Simulation summary

Within rev-vdW-DF2, an ordered monolayer of the thiol C12H26S (R-SH → RS* + ½ H2, R = dodecyl) on clean Cu(100) (surface density 5.26 molecules per nm², 2 in each cell) (remark: not checked against measurements; without the metal adatoms that real thiolates bind) is found to have an energy of reaction per attached molecule starting from the unfunctionalised substrate and the gas (negative if downhill) of -2.33 eV and a reaction energy per unit area relative to the uncoated surface and gas-phase molecules (negative = favorable) of -12.2 eV/nm².

V_O + 2 F near the a-Al₂O₃/a-InGaZn₄O₇ interface (0.2 Å from interface 1 on the amorphous Al₂O₃ side) was studied in r²SCAN (remark: one site in one model; one charge is only metastable; the glass itself may hold the carrier; the same calculation in HSE06 missed its lab check), where its +1/0 CTL referenced to the VBM of amorphous InGaZn₄O₇ equals -0.02 eV.

Within ωB97X-D3(BJ), gaseous HfCl2Br2 (name: dibromodichlorohafnium) is found to have a center–ligand internuclear distance R(Hf–Cl) of 2.312 Å, a center–ligand internuclear distance R(Hf–Br) of 2.458 Å, a Br–Hf–Br angle of 109 °, a ∠Br–Hf–Cl of 110 ° and a Cl–Hf–Cl angle of 109 °.

An O atom (bonded to 1 In, 1 Ga and 2 Zn; 3.28 Å from the defect) at an O vacancy (charge 0; the missing O was bonded to 2 Ga and 2 Zn; nearest metals Ga at 1.4 Å, Zn at 1.6 Å, Zn at 2.3 Å, Ga at 2.4 Å and Zn at 3.5 Å) in a-InGaZnO₄ was studied in r²SCAN (remark: such values missed their lab check; a learned potential made the glass), where its ¹⁷O NMR quadrupolar coupling parameter C_Q equals 2.47 MHz and its electric-field-gradient (EFG) asymmetry η equals 0.47.

ruthenium thermal ALD on a Ru(0001) substrate with [Ru(C₆H₆)(chd)] as precursor and NH₃ and H₂ as first and second co-reactants (doses: 10 Pa for 2 s then 100 Pa for 10 s then 100 Pa for 10 s, with 5 s purges, chd: 1,3-cyclohexadiene) was studied in a mean-field microkinetic model on optB88-vdW//rev-vdW-DF2 (worse than guessing on published processes) (remark: this model missed its lab check; the model has no sink for the precursor's carbon, so any that stays limits growth; no growth of Ru, with solid C favoured; that may be false, as this functional puts deposition too far uphill; not yet steady), where its net growth per cycle of ruthenium at a deposition temperature of 100 °C equals 0.098 atoms/nm².

Within r2SCAN with HSE06 band edges, a Si-for-Se substitution (Si_Se) in zinc-blende ZnSe [F4̄3m] (under the most favourable growth conditions for the dopant, Δμ_Si = 0 eV and Δμ_Se = -1.7 eV relative to the elemental phases) (remark: not checked against measurements) is found to have a defect formation energy at the valence band maximum (q = +3) of 1.59 eV, a defect formation energy at the valence band maximum (q = +2) of 1.78 eV, a defect formation energy at the valence band maximum (q = +1) of 2.12 eV, a defect formation energy at the valence band maximum (q = 0) of 2.61 eV and a defect formation energy at the valence band maximum (q = -2) of 5.73 eV.

the layered Ruddlesden-Popper perovskite Sr₅Ti₄O₁₃ ((001) film at 0% biaxial strain, space group Ccc2) was studied in PBEsol (remark: not checked against measurements), where its calculated energy gap equals 1.84 eV.

The etch step *ZrBr + HBr(g) → *ZrBr-Br + H (on 1 O) (HBr splitting its H-Br bond; once the site has reacted with 1 HBr) on pristine monoclinic ZrO₂(1̄11) (surface unit cell of 1.33 nm²) was studied in ωB97M-V//r2SCAN+rVV10 (remark: not checked against measurements; other bonds change too; the product isn't quite the equation's), where its energy change from the separated reactants to the product equals -1.17 eV.

The reaction O(g) → O(surface) on NiAl (110) surface, bare before adsorption, with 1.1 × 10¹⁴ O atoms/cm² adsorbed (surface unit cell of 0.92 nm²) was studied in r2SCAN+rVV10 (remark: this method missed its lab check), where its mean ΔE_rxn from zero up to this coverage equals -6.11 eV.

AlCl₃ on 1 ML OH-capped 4H-SiC(0001) (one OH atop each top Si) (intact molecule, surface coverage 1.02 nm^-2) was studied in ωB97M-V//r2SCAN+rVV10 (remark: not checked against measurements; an idealized termination; counts from the monomer, though the vapour can be largely dimers), where its binding energy to the surface (negative if bound) equals -1.74 eV.

The reaction C6H5S* + H2 → PhSH + H* at a full inhibitor layer of benzenethiol (bound by PhSH + OH* → C6H5S* + H2O; 2.7 per nm²) on amorphous Al₂O₃ surface with an OH density of 7.2 nm⁻² (1.11 nm² surface unit cell) was studied in HSE06-D3(BJ)//r2SCAN+rVV10 (remark: r2SCAN+rVV10 missed its lab check on layers' densities and losses; one patch of a glass that a learned potential made; the reference surface relaxed to a lower form; the slab has a lower form), where its reaction energy before product desorption, relative to the separated reactants equals 0.72 eV, its reaction energy to the fully separated products, referenced to the separated reactants equals 1.91 eV and its desorption energy of the gaseous by-product equals 1.18 eV.

Within ωB97M-V//r2SCAN+rVV10, the reaction N-H* + Hf(NMe2)4 → N-Hf(NMe2)3* + HNMe2 (Hf(NMe2)4 = tetrakis(dimethylamido)hafnium) at a full inhibitor layer of HCOOH (bound by HCOOH + NH2* → CHO2* + NH3; 4.3 per nm²) on NH₂/NH-terminated amorphous Si₃N₄ (4.3 NH₂/nm², 4.3 NH/nm²) (1.16 nm² surface unit cell) (remark: not checked against measurements; an unconfirmed saddle; its edge-sharing tetrahedra may be unusually reactive; one patch of a glass that a learned potential made; the slab has a lower form) is found to have a saddle-point energy relative to the isolated reactants of -0.39 eV, an activation barrier relative to the adsorbed state of 0.71 eV and a ΔE_TS = E_TS(with inhibitor) − E_TS(without inhibitor), best site on each surface of 0.60 eV.

the gas-phase dissociative electron attachment e⁻ + MoCp(OMe)2 → Mo(OMe)2 + Cp⁻ was studied in ωB97M-V//ωB97X-D3(BJ) (remark: not checked against measurements; a ground state's spin is unsure), where its 0 K thermochemical threshold energy equals 1.85 eV.

An interstitial Fe atom (Feᵢ) in diamond cubic Si [Fd3̄m] (at the energy minimum of the migration path) was studied in r²SCAN (remark: this method missed its lab check), where its triply degenerate eigenvalue of the elastic dipole tensor (q = 0, > 0 for dilatation of the crystal) equals 0.1 eV.

Within r2SCAN on r2SCAN+rVV10 geometries, one Ar atom in OSG (SiCOH) with a Si-CH₂-Si to Si-O-Si ratio of 1:3 (Si₃₂C₁₆O₄₈H₃₂ cell) (at the bottleneck in one glass model, encircled by 10 Si, 3 C and 7 O atoms, centred 1.68 Å from the closest atom of the undistorted host, tightest contact 2.31 Å from guest Ar to host H) (remark: not checked against measurements; the glass is a bond-switching model) is found to have an overall permeation barrier along the optimal minimum-energy path (MEP) through the glass, referenced to the isolated gas species of 1.29 eV and a diffusion activation energy E_D (maximum along the most favourable pathway through the glass, measured from the most stable site) of 1.38 eV.

Within r2SCAN + Kubo-Greenwood on PBEsol geometries, randomly distributed B interstitials in Al [Fm3̄m] (concentration of 2.9 per 100 host sites, no thermal vibrations, isotropic average) (remark: not checked against measurements) is found to have a residual resistivity ρ_0 of 8.0 μΩ-cm and a residual resistivity per unit defect concentration of 2.8 μΩ cm per % of sites.

Within B3LYP-D4/C-PCM, the aqueous cleavage of the Al-O bond of AlF2(H2O)-OAl(OH)2(H2O) (a cluster model of Al2O3) by H3PO4 (3 further explicit waters, etchant at 1 mol/L, a path on which the metal first binds the new group) (remark: this method missed its lab check; the metal has fewer neighbors than in many solids, so may react far more easily than its film; the metal may hold too few waters; ωB97M-V's barriers on metals are below measured ones; forms with a further bridge, which can be much lower, were left out) is found to have a free-energy increase ΔG at 25 °C between the two states identified by ωB97M-V as setting the barrier of 35.3 kJ/mol.

Within r²SCAN, wurtzite GaN with Gd on 8.33% of the cation sites ((0001) film at 0% biaxial strain, one quasi-random Ga44Gd4N48 cell, uniform polarization reversal through the layered hexagonal structure) (remark: the same calculation in r2SCAN+rVV10 missed its lab check; real films switch at far lower fields) is found to have an intrinsic E_c from the steepest slope of the path (forward) of 41.0 MV/cm and an E_c,int from the path's maximum slope, backward direction of 40.9 MV/cm.

Within CCSD(T)//ωB97X-D3(BJ), F⁺ fragment ion production via e⁻ + NbF₅ → NbF₄ + F⁺ + 2e⁻ in the gas phase (remark: not checked against measurements) is found to have a 0 K thermochemical threshold energy of 22.65 eV.

layered hexagonal Al₀.₆₇Sc₀.₃₃N kept flat, O substituting on 12.5% of the anion sites, with vacancies on 4.17% of the cation sites compensating (zero pressure, one Al₃₀Sc₁₆N₄₂O₆ SQS) was studied in PBEsol (remark: not checked against measurements), where its lattice parameter a equals 3.434 Å and its c-axis lattice constant equals 4.262 Å.

Within r2SCAN + defect scattering theory, interstitial O in W5Si3 [I4/mcm] (remark: not checked against measurements; spin-orbit coupling would change it) is found to have an isotropic average of the dilute-limit defect resistivity per at.% of 26.0 μΩ cm per at.%, an a-axis residual resistivity per atomic percent in the dilute limit of 22.5 μΩ cm per at.% and a c-axis residual resistivity per atomic percent in the dilute limit of 33.1 μΩ cm per at.%.

CH₂OH(ads) → HCHO(ads) + H(ads) on Al-terminated θ-phase CuAl₂(001) was studied in optB88-vdW//rev-vdW-DF2 (remark: the same calculation in rev-vdW-DF2 missed its lab check), where its activation energy from the adsorbed reactant equals 0.42 eV.

Within harmonic transition-state theory on optB88-vdW//rev-vdW-DF2, the elementary step SiH₂CH₂CHCH₂* → SiHCH₂CHCH₂* + H* on the Ni-terminated (100) surface of δ-Ni₂Si (axes b < a < c) (remark: the same calculation in rev-vdW-DF2 missed its lab check on barriers) is found to have a log10 of the forward rate constant in s⁻¹ at 200 °C of 9.2, a log10 of the forward rate constant in s⁻¹ at 300 °C of 10.1, a log10 of the forward rate constant in s⁻¹ at 400 °C of 10.6 and a log10 k_b (s⁻¹ per site, unit coverages) at 300 °C of 13.1.

the conversion of adsorbed CH₂C and adsorbed oxygen into adsorbed CHC and adsorbed OH on Pt(111) was studied in harmonic transition-state theory on rev-vdW-DF2 (remark: this method missed its lab check on barriers), where its log₁₀(k_1/s⁻¹), forward step, per site with θ = 1 for each adsorbed reactant, T = 200 °C equals -0.9, its log₁₀(k_1/s⁻¹), forward step, per site with θ = 1 for each adsorbed reactant, T = 300 °C equals 1.6, its log₁₀(k_1/s⁻¹), forward step, per site with θ = 1 for each adsorbed reactant, T = 400 °C equals 3.3 and its log10 k_b (s⁻¹ per site, unit coverages) at 300 °C equals 8.4.

the Σ9 (110) twist grain boundary in bcc Mo was studied in r2SCAN + Landauer transport (remark: this method missed its lab check), where its area-specific resistance equals 1.06 fΩ m², its mean electron reflection probability equals 55.2 % and its G/A (Landauer) equals 0.5192 ×10¹⁵ S/m².

W substituting for In, with H added, near the a-HfO₂/a-In₃GaZn₂O₈ interface (3.0 Å from interface 1 on the amorphous In₃GaZn₂O₈ side) was studied in HSE06 (remark: one site in one model; this method missed its lab check), where its Fermi-contact term A_iso for W-183, atom of highest spin density, q = +1 equals -107.2 MHz.

Within ωB97M-V/SMD//B3LYP-D4, the breaking of the germanium-germanium bond in Ge(GeH₃)₃-GeH₃ (a molecular model of germanium) by the HF₂⁻ ion in water (3 additional explicit water molecules, 1 M etchant, direct pathway without adduct formation) (remark: this method missed its lab check) is found to have a Gibbs free energy of the reactant complex relative to the separated reactants at 25 °C of 29.0 kJ/mol, a Gibbs energy with respect to the infinitely separated reactants of the intermediate with the bond cleaved and a new group attached to the centre at 25 °C of 153.7 kJ/mol, a Gibbs free energy of TS2 (2 H transfers) relative to the separated reactants at 25 °C of 169.6 kJ/mol and a Gibbs free energy of the product complex relative to the separated reactants at 25 °C of 40.9 kJ/mol.

Within r²SCAN, the jump of one host Al atom into a neighboring Al vacancy in Al5Mo [R-3c] (2.79 Å jump with fractional vector -0.66, -0.34, 0, from the 18e Al site to an equivalent one) (remark: not checked against measurements) is found to have a migration energy E_m of 0.51 eV.

LiCu₂Sn [P6₃/mmc] (r2SCAN-relaxed structure) was studied in r2SCAN + Boltzmann transport with a constant relaxation time (remark: this method missed its lab check on Hall coefficients for a constant mean free path), where its weak-field ordinary Hall coefficient at 295 K with the magnetic field along the a axis equals 1.59 ×10⁻¹⁰ m³/C, its 295 K low-field ordinary Hall coefficient (B along c, electrons negative, holes positive) equals 4.30 ×10⁻¹⁰ m³/C and its orientation-averaged normal Hall coefficient at 295 K (low field, negative for n-type conduction) equals 2.49 ×10⁻¹⁰ m³/C.

Within PBEsol on rescaled r2SCAN geometries, a substrate-free layer, 1.91 nm thick, parallel to the (111) plane of Au [Fm3̄m] (8-atomic-layer-thick film) (remark: this method missed its lab check on elements' work functions) is found to have a Φ of 5.29 eV.

the gas-phase ion-pair formation e⁻ + SiH2(NHtBu) → SiH(NHtBu)⁺ + H⁻ + e⁻ was studied in PBE0-D3(BJ)//ωB97X-D3(BJ) (remark: not checked against measurements), where its 0 K thermochemical threshold energy equals 9.39 eV.

Sr-substituted polar orthorhombic HfO₂ with Sr on 9.38% of cation sites and 4.69% of the O sites vacant to compensate it (zero external stress, one Hf₂₉Sr₃O₆₁ SQS supercell, one domain, index 1 for the long axis and 3 for the polar axis, pointing along P relative to fluorite) was studied in r²SCAN (remark: not checked against measurements; the polar phase is strongly distorted; uncertain, as one strain is very soft), where its piezoelectric strain coefficient d31 equals 1.6 pm/V, its piezoelectric strain coefficient d32 equals -1.8 pm/V, its piezoelectric strain coefficient d15 equals 8.5 pm/V and its piezoelectric strain coefficient d24 equals 11.7 pm/V.